[HSE06 on r2SCAN geometries] a-In-Ga-O (cation ratio In:Ga = 1:1), O atom (bonded to 2 In and 2 Ga; 2.74 Å from the defect) at interstitial H (charge -1; as a hydroxyl; nearest metals Ga at 2.3 Å, Ga at 2.6 Å, In at 2.6 Å, Ga at 2.6 Å and In at 2.7 Å) (remark: such values missed their lab check; a learned potential made the glass; metals trap two of the electrons, and in HSE06 such forms are almost never as stable as charge +1; includes a lasting rearrangement of the glass): C_Q(¹⁷O) = -2.02 MHz
[r2SCAN] amorphous mixed oxide of indium, gallium and zinc in the atomic proportions 4:1:1, O atom (bonded to 2 In and 1 Zn; 3.07 Å from the defect) at an O vacancy holding one H (charge -1; as H on metal; the missing O was bonded to 3 In and 1 Zn; nearest metals In at 1.9 Å, Zn at 2.2 Å, In at 2.3 Å, In at 2.5 Å and Ga at 3.2 Å) (remark: such values missed their lab check; a learned potential made the glass; it may ionize in a larger cell; metals trap two of the electrons, and in HSE06 such forms are almost never as stable as charge +1): C_Q(¹⁷O) = 5.45 MHz, electric field gradient asymmetry parameter = 0.51
[HSE06 on r2SCAN geometries] amorphous mixed oxide of indium, gallium and zinc in the atomic proportions 3:2:1, O atom (bonded to 2 In and 1 Ga; 3.77 Å from the defect) at interstitial H (charge +1; as a hydroxyl; nearest metals Ga at 2.5 Å, In at 2.7 Å, Zn at 2.8 Å, Ga at 3.1 Å and In at 3.1 Å) (remark: such values missed their lab check; a learned potential made the glass; includes a lasting rearrangement of the glass): C_Q(¹⁷O) = -3.75 MHz
[HSE06 on r2SCAN geometries] amorphous mixed oxide of indium, gallium and zinc in the atomic proportions 1:1:4, O atom (bonded to 1 In, 1 Ga and 2 Zn; 3.42 Å from the defect) at interstitial H (charge +1; as a hydroxyl; nearest metals Zn at 2.3 Å, Ga at 2.4 Å, Zn at 2.5 Å, Ga at 2.6 Å and Zn at 3.1 Å) (remark: such values missed their lab check; a learned potential made the glass; includes a lasting rearrangement of the glass): C_Q(¹⁷O) = -3.60 MHz
[LAK on r2SCAN geometries] amorphous mixed oxide of indium, gallium and zinc in the atomic proportions 1:2:1, O atom (bonded to 3 Ga; 3.35 Å from the defect) at interstitial H (charge +1; as a hydroxyl; nearest metals Ga at 2.4 Å, Ga at 2.5 Å, Zn at 2.9 Å, In at 3.1 Å and Ga at 3.2 Å) (remark: such values missed their lab check; a learned potential made the glass): C_Q(¹⁷O) = 3.67 MHz
[r2SCAN] a-In-Zn-O (cation ratio In:Zn = 1:1), O atom (bonded to 3 In and 1 Zn; 3.84 Å from the defect) at interstitial H (charge +1; as a hydroxyl; nearest metals In at 2.4 Å, Zn at 2.4 Å, In at 2.7 Å, Zn at 2.7 Å and In at 2.7 Å) (remark: such values missed their lab check; a learned potential made the glass): C_Q(¹⁷O) = 2.52 MHz, electric field gradient asymmetry parameter = 0.60
[r2SCAN] amorphous In-Zn oxide (In:Zn = 1:3), O atom (bonded to 3 In and 1 Zn; 2.88 Å from the defect) at an O vacancy holding one H (charge -1; as H on metal; the missing O was bonded to 2 In and 2 Zn; nearest metals Zn at 1.9 Å, In at 1.9 Å, Zn at 2.1 Å, In at 2.4 Å and Zn at 2.7 Å) (remark: such values missed their lab check; a learned potential made the glass; it may ionize in a larger cell; metals trap two of the electrons, and in HSE06 such forms are almost never as stable as charge +1; the sign means little, as η is near 1): C_Q(¹⁷O) = 3.13 MHz, electric field gradient asymmetry parameter = 0.94
[LAK on r2SCAN geometries] a-In-Ga-O (cation ratio In:Ga = 2:1), O atom (bonded to 3 In and 1 Ga; 3.41 Å from the defect) at interstitial H (charge +1; as a hydroxyl; nearest metals Ga at 2.3 Å, In at 2.4 Å, Ga at 2.6 Å, In at 3.0 Å and In at 3.4 Å) (remark: such values missed their lab check; a learned potential made the glass): C_Q(¹⁷O) = -3.67 MHz
[r2SCAN with semicore states] a-In-Zn-O (cation ratio In:Zn = 2:1), O atom (bonded to 3 In and 1 Zn at 2.04 to 2.28 Å) (the lower in coupling of 2 such), no defects, quench #7 (remark: such values missed their lab check; a learned potential made the glass): C_Q(¹⁷O) = -1.33 MHz
[HSE06 on r2SCAN geometries] a-In-Ga-O (cation ratio In:Ga = 1:5), O atom (of a hydroxyl; neighbours Ga at 1.88 Å (which has 3 O), Ga at 1.90 Å (4 O); H at 1.013 Å; 1.01 Å from the defect) at an O vacancy holding two H (charge +2; as one H on metal and a hydroxyl; the missing O was bonded to 1 In and 2 Ga; nearest metals Ga at 1.8 Å, Ga at 1.9 Å, In at 2.5 Å, Ga at 3.2 Å and Ga at 3.6 Å) (remark: such values missed their lab check; a learned potential made the glass): C_Q(¹⁷O) = 6.55 MHz, electric field gradient asymmetry parameter = 0.29
[HSE06 on r2SCAN geometries] amorphous mixed oxide of indium, gallium and zinc in the atomic proportions 1:3:6, O atom (bonded to 1 Ga and 2 Zn; 3.00 Å from the defect) at an O vacancy (charge +2; the missing O was bonded to 1 Ga and 3 Zn; nearest metals Zn at 2.0 Å, Zn at 2.0 Å, Ga at 2.2 Å, Zn at 2.8 Å and Ga at 3.0 Å) (remark: such values missed their lab check; a learned potential made the glass; includes a lasting rearrangement of the glass; the sign means little, as η is near 1): C_Q(¹⁷O) = -4.43 MHz
[r2SCAN] a-Ga-Zn-O (cation ratio Ga:Zn = 1:2), O atom (bonded to 1 Ga and 3 Zn; 3.01 Å from the defect) at an O vacancy with one H 2.4 Å away (charge -1; as H on metal; the missing O was bonded to 1 Ga and 3 Zn; the metals nearest to the vacant site are Zn at 1.6 Å, Ga at 1.8 Å, Zn at 2.0 Å, Zn at 2.5 Å and Zn at 3.5 Å) (remark: such values missed their lab check; a learned potential made the glass; metals trap two of the electrons, and in HSE06 such forms are almost never as stable as charge +1): C_Q(¹⁷O) = 1.13 MHz, electric field gradient asymmetry parameter = 0.59
[HSE06 on r2SCAN geometries] amorphous InGaZnO4 of low density (5.24 g/cm³), O atom (bonded to 1 Ga and 3 Zn; 3.16 Å from the defect) at an O vacancy with one H 2.4 Å away (charge -1; as H on metal; the missing O was bonded to 1 Ga and 2 Zn; the metals nearest to the vacant site are Zn at 1.5 Å, Ga at 1.6 Å, Zn at 1.6 Å, Zn at 3.5 Å and Ga at 3.6 Å) (remark: such values missed their lab check; a learned potential made the glass; metals trap two of the electrons, and in HSE06 such forms are almost never as stable as charge +1): C_Q(¹⁷O) = -2.01 MHz
[HSE06 on r2SCAN geometries] amorphous In-Zn oxide (In:Zn = 5:1), O atom (bonded to 2 In and 2 Zn; 2.65 Å from the defect) at two interstitial H from a split H2 (charge 0; as one H on metal and a hydroxyl; the metals nearest to either H are In at 1.8 Å, Zn at 2.3 Å, Zn at 2.4 Å, In at 2.8 Å and In at 2.8 Å) (remark: such values missed their lab check; a learned potential made the glass): C_Q(¹⁷O) = -1.89 MHz
[r2SCAN] a-In-Ga-O (cation ratio In:Ga = 1:2), O atom (bonded to 2 In and 1 Ga; 2.83 Å from the defect) at an O vacancy (charge 0; the missing O was bonded to 3 Ga; nearest metals Ga at 1.5 Å, Ga at 1.6 Å, Ga at 2.6 Å, In at 3.1 Å and Ga at 3.4 Å) (remark: such values missed their lab check; a learned potential made the glass): C_Q(¹⁷O) = 5.52 MHz, electric field gradient asymmetry parameter = 0.34
[HSE06 on r2SCAN geometries] amorphous In-Ga-Zn oxide (In:Ga:Zn = 2:1:3), O atom (bonded to 2 In, 1 Ga and 1 Zn; to 2 In, 1 Ga and 2 Zn without the defect; 3.39 Å from the defect) at interstitial H (charge -1; as a hydroxyl; nearest metals Zn at 2.4 Å, Zn at 2.5 Å, Ga at 2.5 Å, In at 2.8 Å and Ga at 3.0 Å) (remark: such values missed their lab check; a learned potential made the glass; metals trap two of the electrons, and in HSE06 such forms are almost never as stable as charge +1; includes a lasting rearrangement of the glass): C_Q(¹⁷O) = 0.66 MHz
[LAK on r2SCAN geometries] amorphous In-Ga-Zn oxide (In:Ga:Zn = 1:3:2), O atom (bonded to 1 In and 2 Ga at 1.89 to 2.10 Å), defect-free, quenched sample 8 (remark: such values missed their lab check; a learned potential made the glass): C_Q(¹⁷O) = 2.72 MHz
[LAK on r2SCAN geometries] amorphous mixed oxide of indium, gallium and zinc in the atomic proportions 2:1:2, O atom (bonded to 3 In and 1 Zn; 3.78 Å from the defect) at an O vacancy with one H 2.2 Å away (charge -1; as H on metal; the missing O was bonded to 1 In and 3 Zn; the metals nearest to the vacant site are Zn at 1.5 Å, In at 1.9 Å, Zn at 2.4 Å, Zn at 2.5 Å and Zn at 3.7 Å) (remark: such values missed their lab check; a learned potential made the glass; metals trap two of the electrons, and in HSE06 such forms are almost never as stable as charge +1): C_Q(¹⁷O) = -2.83 MHz
[r2SCAN] a-Ga-Zn-O (cation ratio Ga:Zn = 1:1), O atom (bonded to 3 Ga; 2.98 Å from the defect) at an O vacancy (charge 0; the missing O was bonded to 2 Ga and 1 Zn; nearest metals Ga at 1.4 Å, Zn at 1.8 Å, Ga at 2.0 Å, Zn at 3.1 Å and Zn at 3.2 Å) (remark: such values missed their lab check; a learned potential made the glass): C_Q(¹⁷O) = 5.97 MHz, electric field gradient asymmetry parameter = 0.18
[r2SCAN] amorphous mixed oxide of indium, gallium and zinc in the atomic proportions 10:1:1, O atom (bonded to 4 In; 3.48 Å from the defect) at an O vacancy holding one H (charge +1; as H on metal; the missing O was bonded to 2 In and 1 Ga; nearest metals In at 1.8 Å, In at 2.2 Å, Ga at 2.8 Å, In at 3.2 Å and In at 3.6 Å) (remark: such values missed their lab check; a learned potential made the glass; the sign means little, as η is near 1): C_Q(¹⁷O) = 0.84 MHz, electric field gradient asymmetry parameter = 0.99
[r2SCAN] a-In-Zn-O (cation ratio In:Zn = 1:5), O atom (bonded to 4 Zn; 3.09 Å from the defect) at interstitial H (charge -1; as H on metal; nearest metals Zn at 1.6 Å, Zn at 1.7 Å, Zn at 2.9 Å, Zn at 3.2 Å and Zn at 3.2 Å) (remark: such values missed their lab check; a learned potential made the glass; usually not the lowest form at this charge; includes a lasting rearrangement of the glass): C_Q(¹⁷O) = 2.82 MHz, electric field gradient asymmetry parameter = 0.33
[r2SCAN] amorphous mixed oxide of indium, gallium and zinc in the atomic proportions 4:2:3, O atom (bonded to 4 In; 3.74 Å from the defect) at an O vacancy with one H 3.4 Å away (charge -1; as H on metal; the missing O was bonded to 1 In, 1 Ga and 2 Zn; the metals nearest to the vacant site are In at 1.4 Å, In at 2.1 Å, In at 2.1 Å, Zn at 3.0 Å and Ga at 3.4 Å) (remark: such values missed their lab check; a learned potential made the glass; metals trap two of the electrons, and in HSE06 such forms are almost never as stable as charge +1): C_Q(¹⁷O) = -1.78 MHz, electric field gradient asymmetry parameter = 0.85
[LAK on r2SCAN geometries] amorphous mixed oxide of indium, gallium and zinc in the atomic proportions 2:3:1, O atom (bonded to 2 In and 2 Ga at 2.01 to 2.39 Å), no defects, quench #8 (remark: such values missed their lab check; a learned potential made the glass; the sign means little, as η is near 1): C_Q(¹⁷O) = 2.05 MHz
[HSE06 on r2SCAN geometries] Ga2O3 in the amorphous state, O atom (bonded to 2 Ga; 3.78 Å from the defect) at an O vacancy (charge 0; the missing O was bonded to 3 Ga; nearest metals Ga at 1.4 Å, Ga at 1.7 Å, Ga at 2.5 Å, Ga at 3.3 Å and Ga at 3.4 Å) (remark: such values missed their lab check; a learned potential made the glass): C_Q(¹⁷O) = 5.65 MHz
[HSE06 on r2SCAN geometries] a-Ga-Zn-O (cation ratio Ga:Zn = 1:5), O atom (bonded to 4 Zn; to 3 Zn without the defect; 3.35 Å from the defect) at interstitial H (charge -1; as a hydroxyl; nearest metals Zn at 2.4 Å, Zn at 2.5 Å, Zn at 2.5 Å, Zn at 2.8 Å and Zn at 3.1 Å) (remark: such values missed their lab check; a learned potential made the glass; it may ionize in a larger cell; metals trap two of the electrons, and in HSE06 such forms are almost never as stable as charge +1): C_Q(¹⁷O) = 1.96 MHz
[HSE06 on r2SCAN geometries] amorphous Ga-Zn oxide (Ga:Zn = 5:1), O atom (bonded to 2 Ga and 1 Zn; 2.76 Å from the defect) at an O vacancy with one H 2.4 Å away (charge -1; as H on metal; the missing O was bonded to 3 Ga; the metals nearest to the vacant site are Ga at 1.5 Å, Ga at 1.7 Å, Ga at 2.1 Å, Ga at 3.1 Å and Zn at 3.4 Å) (remark: such values missed their lab check; a learned potential made the glass; metals trap two of the electrons): C_Q(¹⁷O) = 4.74 MHz
[LAK on r2SCAN geometries] a-Ga-Zn-O (cation ratio Ga:Zn = 2:1), O atom (bonded to 2 Ga and 1 Zn; 3.43 Å from the defect) at interstitial H (charge +1; as a hydroxyl; nearest metals Ga at 2.4 Å, Zn at 2.4 Å, Ga at 2.6 Å, Ga at 3.1 Å and Ga at 3.3 Å) (remark: such values missed their lab check; a learned potential made the glass): C_Q(¹⁷O) = 5.00 MHz
[LAK on r2SCAN geometries] amorphous mixed oxide of indium, gallium and zinc in the atomic proportions 3:1:2, O atom (bonded to 3 In and 1 Zn; 3.53 Å from the defect) at an O vacancy holding one H (charge +1; as H on metal; the missing O was bonded to 3 In and 1 Ga; nearest metals Ga at 1.9 Å, In at 2.2 Å, In at 2.3 Å, In at 2.7 Å and Zn at 3.0 Å) (remark: such values missed their lab check; a learned potential made the glass): C_Q(¹⁷O) = -3.11 MHz
[r2SCAN] amorphous In-Ga-Zn oxide (In:Ga:Zn = 1:4:1), O atom (bonded to 1 In and 2 Ga; 2.95 Å from the defect) at an O vacancy (charge 0; the missing O was bonded to 3 Ga; nearest metals Ga at 1.2 Å, Ga at 1.7 Å, Ga at 3.0 Å, Zn at 3.1 Å and Ga at 3.5 Å) (remark: such values missed their lab check; a learned potential made the glass): C_Q(¹⁷O) = 2.73 MHz, electric field gradient asymmetry parameter = 0.79
[HSE06 on r2SCAN geometries] amorphous mixed oxide of indium, gallium and zinc in the atomic proportions 3:1:1, O atom (bonded to 2 In and 1 Ga; to 2 In, 1 Ga and 1 Zn without the defect; 1.80 Å from the defect) at an O vacancy (charge +2; the missing O was bonded to 2 In and 1 Ga; nearest metals Ga at 1.8 Å, In at 2.0 Å, In at 2.5 Å, In at 3.4 Å and Zn at 3.5 Å) (remark: such values missed their lab check; a learned potential made the glass; includes a lasting rearrangement of the glass): C_Q(¹⁷O) = 5.98 MHz
[HSE06 on r2SCAN geometries] a-In-Ga-O (cation ratio In:Ga = 3:1), O atom (of a hydroxyl; neighbours In at 2.15 Å (which has 5 O), In at 2.34 Å (6 O), In at 2.37 Å (6 O); H at 0.975 Å; 0.98 Å from the defect) at interstitial H (charge -1; as a hydroxyl; nearest metals In at 2.5 Å, In at 2.5 Å, In at 2.8 Å, In at 3.0 Å and In at 3.3 Å) (remark: such values missed their lab check; a learned potential made the glass; it may ionize in a larger cell; metals trap two of the electrons, and in HSE06 such forms are almost never as stable as charge +1; includes a lasting rearrangement of the glass): C_Q(¹⁷O) = -5.59 MHz, electric field gradient asymmetry parameter = 0.44